Calculated properties

the Y–Ir pair (neutral atoms, isolated) (lowest-energy state found, zero impact parameter, as a function of c.m. collision energy) was studied in scalar-relativistic Hartree-Fock (remark: not checked against measurements; lacks spin-orbit coupling, which matters here), where its closest-approach distance at 1 eV equals 1.920 angstrom, its closest-approach distance at 3 eV equals 1.789 angstrom, its closest-approach distance at 10 eV equals 1.609 angstrom, its closest-approach distance at 30 eV equals 1.414 angstrom and its closest-approach distance at 100 eV equals 1.174 angstrom.
the O–Zn pair (neutral atoms, isolated) (lowest-energy state found, zero impact parameter, as a function of c.m. collision energy) was studied in scalar-relativistic ωB97M-V (remark: not checked against measurements), where its closest-approach distance at 1 eV equals 1.393 angstrom, its closest-approach distance at 3 eV equals 1.315 angstrom, its closest-approach distance at 10 eV equals 1.174 angstrom, its closest-approach distance at 30 eV equals 0.997 angstrom, its closest-approach distance at 100 eV equals 0.769 angstrom and its closest-approach distance at 300 eV equals 0.568 angstrom.
Within scalar-relativistic Hartree-Fock, the Ga–Hg pair (neutral atoms, isolated) (lowest-energy state found, zero impact parameter, as a function of c.m. collision energy) (remark: not checked against measurements) is found to have a closest-approach distance at 1000 eV of 0.677 angstrom and a closest-approach distance at 3000 eV of 0.4997 angstrom.
the Cl–Kr pair (neutral atoms, isolated) (lowest-energy state found, zero impact parameter, as a function of c.m. collision energy) was studied in scalar-relativistic CCSD(T) (remark: not checked against measurements), where its closest-approach distance at 1 eV equals 2.305 angstrom, its closest-approach distance at 3 eV equals 2.019 angstrom, its closest-approach distance at 10 eV equals 1.684 angstrom, its closest-approach distance at 30 eV equals 1.361 angstrom, its closest-approach distance at 100 eV equals 1.057 angstrom and its closest-approach distance at 300 eV equals 0.780 angstrom.
Within scalar-relativistic MP2, the As–Lu pair (neutral atoms, isolated) (lowest-energy state found, zero impact parameter, as a function of c.m. collision energy) (remark: not checked against measurements) is found to have a closest-approach distance at 1 eV of 1.875 angstrom, a closest-approach distance at 3 eV of 1.797 angstrom, a closest-approach distance at 10 eV of 1.627 angstrom, a closest-approach distance at 30 eV of 1.395 angstrom, a closest-approach distance at 100 eV of 1.129 angstrom and a closest-approach distance at 300 eV of 0.891 angstrom.
the Ni–Pd pair (neutral atoms, isolated) (lowest-energy state found, zero impact parameter, as a function of c.m. collision energy) was studied in scalar-relativistic CCSD(T) (remark: not checked against measurements), where its closest-approach distance at 1000 eV equals 0.607 angstrom and its closest-approach distance at 3000 eV equals 0.4355 angstrom.
the Sn–Lu pair (neutral atoms, isolated) (lowest-energy state found, zero impact parameter, as a function of c.m. collision energy) was studied in scalar-relativistic PBE0 (remark: not checked against measurements), where its closest-approach distance at 1 eV equals 2.152 angstrom, its closest-approach distance at 3 eV equals 2.031 angstrom, its closest-approach distance at 10 eV equals 1.793 angstrom, its closest-approach distance at 30 eV equals 1.531 angstrom, its closest-approach distance at 100 eV equals 1.235 angstrom and its closest-approach distance at 300 eV equals 0.973 angstrom.
the Si–Te pair (neutral atoms, isolated) (lowest-energy state found, zero impact parameter, as a function of c.m. collision energy) was studied in scalar-relativistic LDA (remark: not checked against measurements), where its closest-approach distance at 1 eV equals 1.715 angstrom, its closest-approach distance at 3 eV equals 1.664 angstrom, its closest-approach distance at 10 eV equals 1.537 angstrom, its closest-approach distance at 30 eV equals 1.335 angstrom, its closest-approach distance at 100 eV equals 1.044 angstrom and its closest-approach distance at 300 eV equals 0.797 angstrom.
Within scalar-relativistic ωB97M-V, the W–Ir pair (neutral atoms, isolated) (lowest-energy state found, zero impact parameter, as a function of c.m. collision energy) (remark: not checked against measurements; lacks spin-orbit coupling, which matters here) is found to have a closest-approach distance at 1 eV of 1.737 angstrom, a closest-approach distance at 3 eV of 1.689 angstrom, a closest-approach distance at 10 eV of 1.581 angstrom, a closest-approach distance at 30 eV of 1.423 angstrom and a closest-approach distance at 100 eV of 1.205 angstrom.
the Mg–Ag pair (neutral atoms, isolated) (lowest-energy state found, zero impact parameter, as a function of c.m. collision energy) was studied in scalar-relativistic ωB97M-V (remark: not checked against measurements), where its closest-approach distance at 1 eV equals 1.980 angstrom, its closest-approach distance at 3 eV equals 1.793 angstrom, its closest-approach distance at 10 eV equals 1.524 angstrom, its closest-approach distance at 30 eV equals 1.266 angstrom, its closest-approach distance at 100 eV equals 0.998 angstrom and its closest-approach distance at 300 eV equals 0.748 angstrom.
Within scalar-relativistic r2SCAN, an isolated pair of neutral Y and Au atoms (lowest electronic state found, head-on collision, by centre-of-mass energy) (remark: not checked against measurements) is found to have a closest-approach distance at 1 eV of 1.944 angstrom, a closest-approach distance at 3 eV of 1.862 angstrom, a closest-approach distance at 10 eV of 1.686 angstrom, a closest-approach distance at 30 eV of 1.464 angstrom, a closest-approach distance at 100 eV of 1.198 angstrom and a closest-approach distance at 300 eV of 0.962 angstrom.
the Si–Ir pair (neutral atoms, isolated) (lowest-energy state found, zero impact parameter, as a function of c.m. collision energy) was studied in scalar-relativistic LDA (remark: not checked against measurements), where its closest-approach distance at 1000 eV equals 0.569 angstrom and its closest-approach distance at 3000 eV equals 0.3993 angstrom.
Within scalar-relativistic CCSD(T), the He–Tc pair (neutral atoms, isolated) (lowest-energy state found, zero impact parameter, as a function of c.m. collision energy) (remark: not checked against measurements) is found to have a closest-approach distance at 1000 eV of 0.2654 angstrom and a closest-approach distance at 3000 eV of 0.1491 angstrom.
Within scalar-relativistic PBE0, an isolated pair of neutral Mg and Pb atoms (lowest electronic state found, head-on collision, by centre-of-mass energy) (remark: not checked against measurements; lacks spin-orbit coupling, which matters here) is found to have a closest-approach distance at 1 eV of 2.125 angstrom, a closest-approach distance at 3 eV of 1.946 angstrom, a closest-approach distance at 10 eV of 1.658 angstrom, a closest-approach distance at 30 eV of 1.361 angstrom and a closest-approach distance at 100 eV of 1.060 angstrom.
Within scalar-relativistic LDA, the He–Al pair (neutral atoms, isolated) (lowest-energy state found, zero impact parameter, as a function of c.m. collision energy) (remark: not checked against measurements) is found to have a closest-approach distance at 1 eV of 1.601 angstrom, a closest-approach distance at 3 eV of 1.285 angstrom, a closest-approach distance at 10 eV of 0.995 angstrom, a closest-approach distance at 30 eV of 0.760 angstrom, a closest-approach distance at 100 eV of 0.512 angstrom and a closest-approach distance at 300 eV of 0.3005 angstrom.
the P–Se pair (neutral atoms, isolated) (lowest-energy state found, zero impact parameter, as a function of c.m. collision energy) was studied in scalar-relativistic ωB97M-V (remark: not checked against measurements), where its closest-approach distance at 1000 eV equals 0.506 angstrom and its closest-approach distance at 3000 eV equals 0.3322 angstrom.
the Ar–Co pair (neutral atoms, isolated) (lowest-energy state found, zero impact parameter, as a function of c.m. collision energy) was studied in scalar-relativistic LDA (remark: not checked against measurements), where its closest-approach distance at 1 eV equals 1.755 angstrom, its closest-approach distance at 3 eV equals 1.599 angstrom, its closest-approach distance at 10 eV equals 1.388 angstrom, its closest-approach distance at 30 eV equals 1.159 angstrom, its closest-approach distance at 100 eV equals 0.893 angstrom and its closest-approach distance at 300 eV equals 0.689 angstrom.
the Se–Sn pair (neutral atoms, isolated) (lowest-energy state found, zero impact parameter, as a function of c.m. collision energy) was studied in scalar-relativistic PBE0 (remark: not checked against measurements), where its closest-approach distance at 1 eV equals 1.811 angstrom, its closest-approach distance at 3 eV equals 1.751 angstrom, its closest-approach distance at 10 eV equals 1.616 angstrom, its closest-approach distance at 30 eV equals 1.414 angstrom, its closest-approach distance at 100 eV equals 1.144 angstrom and its closest-approach distance at 300 eV equals 0.907 angstrom.
Within scalar-relativistic r2SCAN, the Ne–I pair (neutral atoms, isolated) (lowest-energy state found, zero impact parameter, as a function of c.m. collision energy) (remark: not checked against measurements) is found to have a closest-approach distance at 1000 eV of 0.505 angstrom and a closest-approach distance at 3000 eV of 0.3355 angstrom.
the Mg–Sc pair (neutral atoms, isolated) (lowest-energy state found, zero impact parameter, as a function of c.m. collision energy) was studied in scalar-relativistic LDA (remark: not checked against measurements), where its closest-approach distance at 1 eV equals 2.123 angstrom, its closest-approach distance at 3 eV equals 1.867 angstrom, its closest-approach distance at 10 eV equals 1.505 angstrom, its closest-approach distance at 30 eV equals 1.208 angstrom, its closest-approach distance at 100 eV equals 0.900 angstrom and its closest-approach distance at 300 eV equals 0.625 angstrom.
Within scalar-relativistic ωB97M-V, the S–Xe pair (neutral atoms, isolated) (lowest-energy state found, zero impact parameter, as a function of c.m. collision energy) (remark: not checked against measurements) is found to have a closest-approach distance at 1 eV of 2.146 angstrom, a closest-approach distance at 3 eV of 1.934 angstrom, a closest-approach distance at 10 eV of 1.686 angstrom, a closest-approach distance at 30 eV of 1.438 angstrom, a closest-approach distance at 100 eV of 1.136 angstrom and a closest-approach distance at 300 eV of 0.844 angstrom.
the Ne–Ga pair (neutral atoms, isolated) (lowest-energy state found, zero impact parameter, as a function of c.m. collision energy) was studied in scalar-relativistic LDA (remark: not checked against measurements), where its closest-approach distance at 1 eV equals 1.858 angstrom, its closest-approach distance at 3 eV equals 1.595 angstrom, its closest-approach distance at 10 eV equals 1.319 angstrom, its closest-approach distance at 30 eV equals 1.090 angstrom, its closest-approach distance at 100 eV equals 0.854 angstrom and its closest-approach distance at 300 eV equals 0.631 angstrom.
the Ne–Cl pair (neutral atoms, isolated) (lowest-energy state found, zero impact parameter, as a function of c.m. collision energy) was studied in scalar-relativistic r2SCAN (remark: not checked against measurements), where its closest-approach distance at 1 eV equals 1.958 angstrom, its closest-approach distance at 3 eV equals 1.690 angstrom, its closest-approach distance at 10 eV equals 1.366 angstrom, its closest-approach distance at 30 eV equals 1.051 angstrom, its closest-approach distance at 100 eV equals 0.783 angstrom and its closest-approach distance at 300 eV equals 0.582 angstrom.
Within scalar-relativistic LDA, an isolated pair of neutral Nb and Cs atoms (lowest electronic state found, head-on collision, by centre-of-mass energy) (remark: not checked against measurements) is found to have a closest-approach distance at 1000 eV of 0.709 angstrom and a closest-approach distance at 3000 eV of 0.508 angstrom.
Within scalar-relativistic CCSD(T), an isolated pair of neutral Ba and Re atoms (lowest electronic state found, head-on collision, by centre-of-mass energy) (remark: not checked against measurements) is found to have a closest-approach distance at 300 eV of 1.019 angstrom.
an isolated pair of neutral Rh and Ag atoms (lowest electronic state found, head-on collision, by centre-of-mass energy) was studied in scalar-relativistic Hartree-Fock (remark: not checked against measurements), where its closest-approach distance at 1 eV equals 2.209 angstrom, its closest-approach distance at 3 eV equals 2.024 angstrom, its closest-approach distance at 10 eV equals 1.763 angstrom, its closest-approach distance at 30 eV equals 1.485 angstrom, its closest-approach distance at 100 eV equals 1.183 angstrom and its closest-approach distance at 300 eV equals 0.931 angstrom.
the Zr–Sn pair (neutral atoms, isolated) (lowest-energy state found, zero impact parameter, as a function of c.m. collision energy) was studied in scalar-relativistic Hartree-Fock (remark: not checked against measurements), where its closest-approach distance at 1 eV equals 2.295 angstrom, its closest-approach distance at 3 eV equals 2.128 angstrom, its closest-approach distance at 10 eV equals 1.845 angstrom, its closest-approach distance at 30 eV equals 1.549 angstrom, its closest-approach distance at 100 eV equals 1.224 angstrom and its closest-approach distance at 300 eV equals 0.947 angstrom.
the Nb–Tc pair (neutral atoms, isolated) (lowest-energy state found, zero impact parameter, as a function of c.m. collision energy) was studied in scalar-relativistic r2SCAN (remark: not checked against measurements; r2SCAN's free Tc atom has a configuration that isn't the lowest in CCSD(T)), where its closest-approach distance at 1 eV equals 1.583 angstrom, its closest-approach distance at 3 eV equals 1.544 angstrom, its closest-approach distance at 10 eV equals 1.452 angstrom, its closest-approach distance at 30 eV equals 1.310 angstrom, its closest-approach distance at 100 eV equals 1.105 angstrom and its closest-approach distance at 300 eV equals 0.901 angstrom.
Within scalar-relativistic Hartree-Fock, the Si–Ti pair (neutral atoms, isolated) (lowest-energy state found, zero impact parameter, as a function of c.m. collision energy) (remark: not checked against measurements) is found to have a closest-approach distance at 3 eV of 1.836 angstrom, a closest-approach distance at 10 eV of 1.503 angstrom, a closest-approach distance at 30 eV of 1.215 angstrom, a closest-approach distance at 100 eV of 0.935 angstrom, a closest-approach distance at 300 eV of 0.676 angstrom and a closest-approach distance at 1000 eV of 0.4381 angstrom.
the Co–Rh pair (neutral atoms, isolated) (lowest-energy state found, zero impact parameter, as a function of c.m. collision energy) was studied in scalar-relativistic PBE0 (remark: not checked against measurements), where its closest-approach distance at 1000 eV equals 0.602 angstrom and its closest-approach distance at 3000 eV equals 0.4279 angstrom.
Within scalar-relativistic MP2, the B–S pair (neutral atoms, isolated) (lowest-energy state found, zero impact parameter, as a function of c.m. collision energy) (remark: not checked against measurements) is found to have a closest-approach distance at 1 eV of 1.209 angstrom, a closest-approach distance at 3 eV of 1.172 angstrom, a closest-approach distance at 10 eV of 1.079 angstrom, a closest-approach distance at 30 eV of 0.928 angstrom, a closest-approach distance at 100 eV of 0.679 angstrom and a closest-approach distance at 300 eV of 0.4603 angstrom.
Within scalar-relativistic ωB97M-V, the V–Cd pair (neutral atoms, isolated) (lowest-energy state found, zero impact parameter, as a function of c.m. collision energy) (remark: not checked against measurements) is found to have a closest-approach distance at 1 eV of 2.228 angstrom, a closest-approach distance at 3 eV of 1.998 angstrom, a closest-approach distance at 10 eV of 1.678 angstrom, a closest-approach distance at 30 eV of 1.388 angstrom, a closest-approach distance at 100 eV of 1.081 angstrom and a closest-approach distance at 300 eV of 0.828 angstrom.